Calculated properties

When ZrCuGeAs [P4/nmm] (r2SCAN structure) is calculated with r2SCAN + Boltzmann transport with a constant mean free path (remark: not checked against measurements), the transverse ordinary magnetoresistance Δρ/ρ_0 (three-axis mean, B × mean free path = 100 T·nm) is 4.1 %, the transverse ordinary magnetoresistance Δρ/ρ_0 (three-axis mean, B × mean free path = 1000 T·nm) is 130 %, the longitudinal orbital magnetoresistance Δρ/ρ at Bℓ = 100 T nm, averaged over three axes is 2.4 % and the longitudinal orbital magnetoresistance Δρ/ρ at Bℓ = 1000 T nm, averaged over three axes is 68 %. We ran PBEsol + Boltzmann transport with a constant mean free path on B2 CaCd (r2SCAN structure) (remark: not checked against measurements) and found that its transverse ordinary magnetoresistance Δρ/ρ_0 (three-axis mean, B × mean free path = 100 T·nm) is 1.7 %, its transverse ordinary magnetoresistance Δρ/ρ_0 (three-axis mean, B × mean free path = 1000 T·nm) is 30 %, its longitudinal orbital magnetoresistance Δρ/ρ at Bℓ = 100 T nm, averaged over three axes is 0.34 % and its longitudinal orbital magnetoresistance Δρ/ρ at Bℓ = 1000 T nm, averaged over three axes is 5.3 %. We ran HSE06 + Boltzmann transport with a constant mean free path on YPdZn [Pnma] (r2SCAN structure, axes b < a < c) (remark: not checked against measurements) and found that its transverse ordinary magnetoresistance Δρ/ρ_0 (three-axis mean, B × mean free path = 100 T·nm) is 2.0 %, its transverse ordinary magnetoresistance Δρ/ρ_0 (three-axis mean, B × mean free path = 1000 T·nm) is 48 %, its longitudinal orbital magnetoresistance Δρ/ρ at Bℓ = 100 T nm, averaged over three axes is 0.94 % and its longitudinal orbital magnetoresistance Δρ/ρ at Bℓ = 1000 T nm, averaged over three axes is 18 %. We ran PBEsol + Boltzmann transport with a constant mean free path on BiPdSe [P213] (r2SCAN structure) (remark: not checked against measurements) and found that its transverse ordinary magnetoresistance Δρ/ρ_0 (three-axis mean, B × mean free path = 100 T·nm) is 1.8 %, its transverse ordinary magnetoresistance Δρ/ρ_0 (three-axis mean, B × mean free path = 1000 T·nm) is 69 %, its longitudinal orbital magnetoresistance Δρ/ρ at Bℓ = 100 T nm, averaged over three axes is 0.87 % and its longitudinal orbital magnetoresistance Δρ/ρ at Bℓ = 1000 T nm, averaged over three axes is 23 %. When L12 ZrRh₃ (r2SCAN structure) is calculated with r2SCAN + Boltzmann transport with a constant mean free path (remark: not checked against measurements), the transverse ordinary magnetoresistance Δρ/ρ_0 (three-axis mean, B × mean free path = 100 T·nm) is 0.40 %, the transverse ordinary magnetoresistance Δρ/ρ_0 (three-axis mean, B × mean free path = 1000 T·nm) is 18 %, the longitudinal orbital magnetoresistance Δρ/ρ at Bℓ = 100 T nm, averaged over three axes is 0.18 % and the longitudinal orbital magnetoresistance Δρ/ρ at Bℓ = 1000 T nm, averaged over three axes is 3.7 %. When ZrNiSi [Pnma] (r2SCAN structure, axes b < a < c) is calculated with HSE06 + Boltzmann transport with a constant mean free path (remark: not checked against measurements), the transverse ordinary magnetoresistance Δρ/ρ_0 (three-axis mean, B × mean free path = 100 T·nm) is 3.6 %, the transverse ordinary magnetoresistance Δρ/ρ_0 (three-axis mean, B × mean free path = 1000 T·nm) is 140 %, the longitudinal orbital magnetoresistance Δρ/ρ at Bℓ = 100 T nm, averaged over three axes is 1.2 % and the longitudinal orbital magnetoresistance Δρ/ρ at Bℓ = 1000 T nm, averaged over three axes is 14 %. When ScIrGe [Pnma] (r2SCAN structure, axes b < a < c) is calculated with r2SCAN + Boltzmann transport with a constant mean free path (remark: not checked against measurements), the transverse ordinary magnetoresistance Δρ/ρ_0 (three-axis mean, B × mean free path = 100 T·nm) is 1.1 %, the transverse ordinary magnetoresistance Δρ/ρ_0 (three-axis mean, B × mean free path = 1000 T·nm) is 42 %, the longitudinal orbital magnetoresistance Δρ/ρ at Bℓ = 100 T nm, averaged over three axes is 0.40 % and the longitudinal orbital magnetoresistance Δρ/ρ at Bℓ = 1000 T nm, averaged over three axes is 9.0 %. We ran HSE06 + Boltzmann transport with a constant mean free path on Pt₅GaP [P4/mmm] (r2SCAN structure) (remark: not checked against measurements; the lattice has imaginary phonons at 295 K in one or more functionals) and found that its transverse ordinary magnetoresistance Δρ/ρ_0 (three-axis mean, B × mean free path = 100 T·nm) is 1.3 %, its transverse ordinary magnetoresistance Δρ/ρ_0 (three-axis mean, B × mean free path = 1000 T·nm) is 45 %, its longitudinal orbital magnetoresistance Δρ/ρ at Bℓ = 100 T nm, averaged over three axes is 0.34 % and its longitudinal orbital magnetoresistance Δρ/ρ at Bℓ = 1000 T nm, averaged over three axes is 8.8 %. We ran r2SCAN+SOC + Boltzmann transport with a constant mean free path on L12 TiPd₃ [Pm3̄m] (r2SCAN structure) (remark: not checked against measurements) and found that its transverse ordinary magnetoresistance Δρ/ρ_0 (three-axis mean, B × mean free path = 100 T·nm) is 0.63 %, its transverse ordinary magnetoresistance Δρ/ρ_0 (three-axis mean, B × mean free path = 1000 T·nm) is 36 %, its longitudinal orbital magnetoresistance Δρ/ρ at Bℓ = 100 T nm, averaged over three axes is 0.059 % and its longitudinal orbital magnetoresistance Δρ/ρ at Bℓ = 1000 T nm, averaged over three axes is 0.47 %. When LiIrB [Fddd] (r2SCAN structure, axes a < b < c) is calculated with PBEsol + Boltzmann transport with a constant mean free path (remark: not checked against measurements), the transverse ordinary magnetoresistance Δρ/ρ_0 (three-axis mean, B × mean free path = 100 T·nm) is 1.5 %, the transverse ordinary magnetoresistance Δρ/ρ_0 (three-axis mean, B × mean free path = 1000 T·nm) is 57 %, the longitudinal orbital magnetoresistance Δρ/ρ at Bℓ = 100 T nm, averaged over three axes is 0.46 % and the longitudinal orbital magnetoresistance Δρ/ρ at Bℓ = 1000 T nm, averaged over three axes is 7.9 %. We ran r2SCAN+SOC + Boltzmann transport with a constant mean free path on thiospinel CuIr2S4 [Fd-3m] (r2SCAN structure) (remark: not checked against measurements) and found that its transverse ordinary magnetoresistance Δρ/ρ_0 (three-axis mean, B × mean free path = 100 T·nm) is 0.87 %, its transverse ordinary magnetoresistance Δρ/ρ_0 (three-axis mean, B × mean free path = 1000 T·nm) is 38 %, its longitudinal orbital magnetoresistance Δρ/ρ at Bℓ = 100 T nm, averaged over three axes is 0.33 % and its longitudinal orbital magnetoresistance Δρ/ρ at Bℓ = 1000 T nm, averaged over three axes is 14 %. When Au3In [Pmmn] (r2SCAN structure, axes a < c < b) is calculated with LAK + Boltzmann transport with a constant mean free path (remark: not checked against measurements), the transverse ordinary magnetoresistance Δρ/ρ_0 (three-axis mean, B × mean free path = 100 T·nm) is 2.7 %, the transverse ordinary magnetoresistance Δρ/ρ_0 (three-axis mean, B × mean free path = 1000 T·nm) is 51 %, the longitudinal orbital magnetoresistance Δρ/ρ at Bℓ = 100 T nm, averaged over three axes is 1.4 % and the longitudinal orbital magnetoresistance Δρ/ρ at Bℓ = 1000 T nm, averaged over three axes is 21 %.